1. monoclinic zinc pyroarsenate (space group C2/m): DFT-r2SCAN formation enthalpy -1.46 eV/atom
2. WC-type niobium mononitride, dilute C dopant: DFT-r2SCAN ΔH_sol(C on N site) -0.27 eV, N-site substitutional solution enthalpy of C at solute saturation 0.52 eV, ΔV per C-for-N substitution 0.9 Å³
3. hexagonal Ti2CSe (0001) (space group P6_3/mmc): DFT-r2SCAN (remark: on (0001), with the saddle 0.10 eV below the gas) r2SCAN H2(g) dissociative chemisorption barrier 0 eV
4. monoclinic Sr2SiS4 (space group P2_1/m): DFT-r2SCAN bulk modulus B0 38 GPa
5. triclinic CuSe6Br2 (space group P-1): DFT-r2SCAN bulk modulus B0 14 GPa
6. monoclinic YAlSe3 (space group P2_1/c): an estimate of Ce³⁺'s light (r2SCAN+U ΔSCF and a learned potential's force constants, scaled to measurement) estimated Ce³⁺ 5d→4f emission energy 2.31 eV
7. tetragonal FeIr4 (space group I4/m), dilute Ge dopant: DFT-r2SCAN Ge solution energy E_sol 0.28 eV, enthalpy of solution of Ge at saturation 0.92 eV, volume change per Ge solute atom 2.1 Å³
8. Sr3Nb4O12 (space group Im-3): r2SCAN+rVV10 mass per unit volume 5.41 g/cm3, E_compound − E_competing phases 2 meV/atom, cohesive energy (E_coh) 6.71 eV/atom, density of states at the Fermi energy 0.19 per eV per atom
9. tetragonal GaAlSb2 (space group P-4m2), H interstitial (H_i): r2SCAN+rVV10, against HSE06's band edges ionisation energy of the defect's deepest level with respect to the closer band edge 0.42 eV, donor level below the CBM 0.68 eV, EA − EV 0.42 eV, formation energy of interstitial H⁺ with the Fermi level at the valence band maximum 1.51 eV
10. Ba3Ir2Zn7 (space group I4/mmm), face: (0 0 1): r2SCAN, with faces that a learned potential relaxed and DFT didn't E_f (5 nm NP, from slabs relaxed by MLIP, not DFT) -0.151 eV/atom
11. cubic Ag3TaTe4 (310) (space group P-43m): DFT-r2SCAN (remark: may be polar) surface energy 0.39 J m-2
12. tetragonal Fe3Co2 (space group I4/mmm): DFT-r2SCAN shear modulus G 107 GPa, modulus of elasticity in tension 272 GPa
13. monoclinic scandium(III) oxide, vanadium dopant on a Sc site: r2SCAN, against HSE06's band edges donor level below the CBM 2.41 eV, EA − EV 3.99 eV, ionisation energy of the defect's deepest level with respect to the closer band edge 2.41 eV
14. orthorhombic Y3MgIn2 (space group Cmmm): r2SCAN+rVV10 elongation of the equilibrium morphology 1.04, Wulff shape flatness 1.036, area-weighted mean surface energy from the Wulff construction 1.21 J m-2, nanoparticle formation energy (size 5 nm) -0.248 eV/atom, particle sphericity from the Wulff construction 0.95
15. PrRh2Si2 (space group I4/mmm), (001) surface: DFT-r2SCAN surface energy 1.48 J m-2
16. orthorhombic Co3RuGa4 (space group Pmmm), double counting: fixed, kelvin: 600: r2SCAN+DMFT at 600 K with a fixed double counting, paramagnetic DMFT bandgap Eg in the PM phase 0.0 eV, m*/m_DFT from DMFT 1.46
17. CaScBi (space group I4/mmm), (001) surface: DFT-PBEsol surface energy 0.44 J m-2
18. triclinic Sr3Ga2O6 (space group P1): DFT-r2SCAN formation enthalpy -2.62 eV/atom
19. AgCd2InS4 (space group Cm): an optimally tuned hybrid (PBE-based, with a spin-orbit correction) computed lowest direct band gap minus fundamental band gap from the optimally tuned hybrid 0.00 eV
20. monoclinic Cu2HfTe3 (space group C2/m), H interstitial (H_i): the study of a defect in HSE06 (with r2SCAN+rVV10's lattice and size correction) HSE06 formation energy of H_i⁺ at the VBM (H2 gas reference) 1.94 eV
21. beta-Sr2SiO4 (space group P21/c): DFT-r2SCAN shear modulus G 50 GPa, modulus of elasticity in tension 126 GPa
22. Gd-211 (Gd211), neutral Gd-site vacancy (V_Gd), Gd-rich: DFT-r2SCAN E_form 10.44 eV
23. tetragonal barium squarate (space group I4/mcm): r2SCAN+rVV10 computed Eg (direct) 3.11 eV
24. In7GaP8 (space group F-43m): a fit to the RPA's screening (on r2SCAN's bands) inverse screening length μ 1.20 Å⁻¹